compound	space group	system	functional	quadrupole coupling eQVzz/h of ¹⁴N [MHz]	net spin on the atom (in its Voronoi cell) [electrons]
h-BN	P63/mmc	N on B's site next to interstitial H, at the measured lattice, charge -2, spin 1/2, about C1 symmetry, nucleus: N with 1 N at 1.35 Å and 2 B at 1.50 to 1.56 Å, part of the defect and with the most spin	r2SCAN on HSE06 geometries	3.83	0.504